Calculated properties

At the AM05 level, CsTaCl3 (P63/mmc) (remark: doubtful: it includes the strain energy of another functional's geometry) shows an enthalpy of formation of -1.18 eV/atom.
According to DFT (LDA), As2Se3S (Cm) (remark: doubtful: it includes the strain energy of another functional's geometry) has an enthalpy of formation of -0.08 eV/atom.
At the DFT-PBEsol level, Ga2SiO5 (Pnma) shows an enthalpy of formation of -2.29 eV/atom.
According to RPA@r2SCAN, Mo2Nb2CN (P3m1) has an enthalpy of formation of -0.40 eV/atom.